DFT results

- oxygen vacancy with incorporated fluorine near the interface of amorphous HfO2 on amorphous SiO2, model 2, z = 1.0 Å into amorphous HfO2, with z = 0 at interface 1: HSE (remark: one site in one model; a lower structure may be missing; not checked against measurements) binding energy (positive if bound) relative to interstitial F 6.0 Å into the amorphous HfO2 (Fermi level at the VBM of amorphous HfO2) 2.19 eV, binding energy (positive if bound) relative to interstitial F 6.0 Å into the amorphous HfO2 (Fermi level at mid-gap of amorphous HfO2) 2.19 eV